Calculated properties

## cubic Y2O3 in Ia-3, N on O's site next to a vacancy of Y, charge +2, on the Y site with 6 O at 2.25 to 2.33 Å, atom: Y with 5 O at 2.17 to 2.28 Å, 2.4 Å from the defect
PBEsol ΔSCF on r2SCAN geometries results
remark: such values missed their lab check, which had only other elements
Y 3d BE shift referenced to the same crystallographic site in the pristine host: 0.73 eV
Y 3d XPS chemical shift vs. the mean of all yttrium sites in the defect-free crystal: 0.71 eV

## Hf1 O4 Zr1 in #7, Y–H complex (Y_{Zr}–Hᵢ), polar orthorhombic phase, Hf and Zr in alternate (001) planes, charge -2, atom: Y with 7 O at 2.22 to 2.44 Å and 1 H at 2.39 Å, part of the defect
r2SCAN ΔSCF results
remark: such values missed their lab check, which had only other elements
Y 3d XPS chemical shift vs. Y on the Hf site (q = -1): 0.14 eV
Y 3d BE shift due to initial-state effects, relative to the Y-on-Hf defect at q = -1: 0.22 eV
core-hole screening contribution to the Y 3d binding-energy shift with respect to substitutional Y_Hf with charge -1: -0.08 eV